Computed values

r2SCAN+rVV10 gives InAl2P3 (space group Imm2) a modulus of rigidity of 45 GPa and an E of 114 GPa.

r²SCAN predicts that Zn8TeSe7 (space group F-43m) has a modulus of rigidity of 29 GPa and an E of 76 GPa.

r²SCAN gives LaInO (space group P4/nmm) a modulus of rigidity of 18 GPa and an E of 48 GPa.

r²SCAN gives Sc4Tl2O (space group I4/mmm) a modulus of rigidity of 52 GPa and an E of 130 GPa.

r2SCAN+rVV10 predicts that MgCrO4 (space group Cmcm) has a modulus of rigidity of 50 GPa and an E of 122 GPa.

r²SCAN predicts that LiSiSe2 (space group P-1) has a modulus of rigidity of 15 GPa and an E of 36 GPa.

r²SCAN predicts that Ni7PtSi8 (space group P-1) has a modulus of rigidity of 91 GPa and an E of 233 GPa.

r²SCAN gives Zr6NiGa2 (space group P-62m) a modulus of rigidity of 56 GPa and an E of 143 GPa.

r²SCAN gives LuZr (space group P-6m2) a modulus of rigidity of 43 GPa and an E of 107 GPa.

r²SCAN predicts that Sc4HfN5 (space group Immm) has a modulus of rigidity of 179 GPa and an E of 424 GPa.

r2SCAN+rVV10 gives InGa2N3 (space group Cmc2_1) a modulus of rigidity of 90 GPa and an E of 231 GPa.

r²SCAN predicts that MAX-phase V2GaC has a modulus of rigidity of 132 GPa and an E of 321 GPa.